Calculated properties

the B–O pair (neutral atoms, isolated) (unrestricted formalism, lowest electronic state obtained) was studied in scalar-relativistic r2SCAN, where its expectation value of S² (0.25 Å apart) equals 0.75, its expectation value of S² (0.3 Å apart) equals 0.75, its expectation value of S² (0.35 Å apart) equals 0.75, its expectation value of S² (0.4 Å apart) equals 0.75, its expectation value of S² (0.45 Å apart) equals 0.75 and its expectation value of S² (0.5 Å apart) equals 0.76. the He–Os pair (neutral atoms, isolated) (unrestricted formalism, lowest electronic state obtained) was studied in scalar-relativistic r2SCAN, where its expectation value of S² (1.4 Å apart) equals 2.17, its expectation value of S² (1.5 Å apart) equals 2.28, its expectation value of S² (1.6 Å apart) equals 2.41, its expectation value of S² (1.8 Å apart) equals 6.01, its expectation value of S² (2 Å apart) equals 6.01 and its expectation value of S² (2.2 Å apart) equals 6.01. Within scalar-relativistic r2SCAN, the Ni–La pair (neutral atoms, isolated) (unrestricted formalism, lowest electronic state obtained) is found to have an expectation value of S² (1.3 Å apart) of 0.78, an expectation value of S² (1.4 Å apart) of 0.79, an expectation value of S² (1.5 Å apart) of 0.80, an expectation value of S² (1.6 Å apart) of 0.79, an expectation value of S² (1.8 Å apart) of 0.78 and an expectation value of S² (2 Å apart) of 0.76. Within scalar-relativistic r2SCAN, an isolated pair of neutral Ar and Cd atoms (lowest electronic state found, spin-unrestricted) is found to have an expectation value of S² (0.25 Å apart) of 0.00, an expectation value of S² (0.3 Å apart) of 0.00, an expectation value of S² (0.35 Å apart) of 2.01, an expectation value of S² (0.4 Å apart) of 1.00, an expectation value of S² (0.5 Å apart) of 2.01 and an expectation value of S² (0.6 Å apart) of 2.00. an isolated pair of neutral Cu and Ga atoms (lowest electronic state found, spin-unrestricted) was studied in scalar-relativistic r2SCAN, where its expectation value of S² (0.25 Å apart) equals 2.00, its expectation value of S² (0.3 Å apart) equals 2.00, its expectation value of S² (0.35 Å apart) equals 2.00, its expectation value of S² (0.4 Å apart) equals 2.00, its expectation value of S² (0.45 Å apart) equals 2.00 and its expectation value of S² (0.5 Å apart) equals 2.01. Within scalar-relativistic r2SCAN, the Ca–Sn pair (neutral atoms, isolated) (unrestricted formalism, lowest electronic state obtained) is found to have an expectation value of S² (2 Å apart) of 2.01, an expectation value of S² (2.2 Å apart) of 2.01, an expectation value of S² (2.4 Å apart) of 2.41 and an expectation value of S² (2.6 Å apart) of 2.43. Within scalar-relativistic r2SCAN, the Sc–Xe pair (neutral atoms, isolated) (unrestricted formalism, lowest electronic state obtained) is found to have an expectation value of S² (2 Å apart) of 0.84, an expectation value of S² (2.2 Å apart) of 1.19, an expectation value of S² (2.4 Å apart) of 1.25, an expectation value of S² (2.6 Å apart) of 1.28, an expectation value of S² (2.8 Å apart) of 1.29 and an expectation value of S² (3 Å apart) of 1.29. the Fe–Rb pair (neutral atoms, isolated) (unrestricted formalism, lowest electronic state obtained) was studied in scalar-relativistic r2SCAN, where its expectation value of S² (2 Å apart) equals 3.88, its expectation value of S² (2.2 Å apart) equals 3.89, its expectation value of S² (2.4 Å apart) equals 3.92 and its expectation value of S² (2.6 Å apart) equals 3.97. the Ti–Fe pair (neutral atoms, isolated) (unrestricted formalism, lowest electronic state obtained) was studied in scalar-relativistic r2SCAN, where its expectation value of S² (0.5 Å apart) equals 2.02, its expectation value of S² (0.6 Å apart) equals 0.00, its expectation value of S² (0.7 Å apart) equals 0.00, its expectation value of S² (0.8 Å apart) equals 0.00, its expectation value of S² (0.9 Å apart) equals 0.00 and its expectation value of S² (1 Å apart) equals 0.00. the K–Pd pair (neutral atoms, isolated) (unrestricted formalism, lowest electronic state obtained) was studied in scalar-relativistic r2SCAN, where its expectation value of S² (0.25 Å apart) equals 0.77, its expectation value of S² (0.3 Å apart) equals 0.76, its expectation value of S² (0.35 Å apart) equals 3.76, its expectation value of S² (0.4 Å apart) equals 0.75, its expectation value of S² (0.45 Å apart) equals 0.75 and its expectation value of S² (0.5 Å apart) equals 0.76. Within scalar-relativistic r2SCAN, the Co–Br pair (neutral atoms, isolated) (unrestricted formalism, lowest electronic state obtained) is found to have an expectation value of S² (1.2 Å apart) of 2.01, an expectation value of S² (1.3 Å apart) of 2.01, an expectation value of S² (1.4 Å apart) of 2.01, an expectation value of S² (1.5 Å apart) of 2.01, an expectation value of S² (1.6 Å apart) of 2.01 and an expectation value of S² (1.8 Å apart) of 2.01. Within scalar-relativistic r2SCAN, an isolated pair of neutral Kr and Te atoms (lowest electronic state found, spin-unrestricted) is found to have an expectation value of S² (0.7 Å apart) of 0.00, an expectation value of S² (0.8 Å apart) of 0.00, an expectation value of S² (0.9 Å apart) of 0.00, an expectation value of S² (1 Å apart) of 0.00, an expectation value of S² (1.1 Å apart) of 0.00 and an expectation value of S² (1.2 Å apart) of 0.00. Within scalar-relativistic r2SCAN, an isolated pair of neutral He and Kr atoms (lowest electronic state found, spin-unrestricted) is found to have an expectation value of S² (2.2 Å apart) of 0.00, an expectation value of S² (2.4 Å apart) of 0.00, an expectation value of S² (2.6 Å apart) of 0.00, an expectation value of S² (2.8 Å apart) of 0.00 and an expectation value of S² (3 Å apart) of 0.00. Within scalar-relativistic r2SCAN, the Rb–Rh pair (neutral atoms, isolated) (unrestricted formalism, lowest electronic state obtained) is found to have an expectation value of S² (0.3 Å apart) of 0.00, an expectation value of S² (0.35 Å apart) of 2.00, an expectation value of S² (0.4 Å apart) of 1.00, an expectation value of S² (0.45 Å apart) of 2.00, an expectation value of S² (0.5 Å apart) of 2.00 and an expectation value of S² (0.6 Å apart) of 0.58. the F–Co pair (neutral atoms, isolated) (unrestricted formalism, lowest electronic state obtained) was studied in scalar-relativistic r2SCAN, where its expectation value of S² (1.5 Å apart) equals 2.07. Within scalar-relativistic r2SCAN, a system of two uncharged Ne atoms in free space (unrestricted formalism, lowest electronic state obtained) is found to have an expectation value of S² (0.1 Å apart) of 2.00, an expectation value of S² (0.125 Å apart) of 0.30, an expectation value of S² (0.15 Å apart) of 0.00, an expectation value of S² (0.2 Å apart) of 0.00, an expectation value of S² (0.25 Å apart) of 2.03 and an expectation value of S² (0.3 Å apart) of 6.04.